First-principles data

crystal, system, functional, remark, result
amorphous SiO2 bearing 4.1 fluorine atoms per square nanometer, "C atom (bonded to 3 H and C; one of 8 alike) of intact adsorbed Hf(NEt2)4, θ = 0.69 nm⁻²", PBEsol ΔSCF on r²SCAN+rVV10 geometries, "not checked against measurements; one small patch, and a learned potential made the glass; the surface is metastable, as it has a lower form", core-level C 1s binding-energy shift (relative to C bonded to 3 H and C in gaseous Hf(NEt2)4) 0.40 eV
"hydroxylated monoclinic HfO2(-111), with 2.3 terminal OH, 2.3 bridging OH and 2.3 H2O per nm²", "C atom (in C4H12NSi; bonded to 2 H, N and C; C-N 1.50 Å, C-C 1.53 Å) of the adsorbed product of the step O-H* + SiH2(NEt2)2 → O-SiH2(NEt2)* + HNEt2, coverage 0.76 per nm²", HSE06 ΔSCF on r²SCAN+rVV10 geometries, not checked against measurements; the product may have lower forms, "core-level C 1s binding-energy shift relative to C bonded to 2 H, N and C in gaseous SiH2(NEt2)2 -0.91 eV"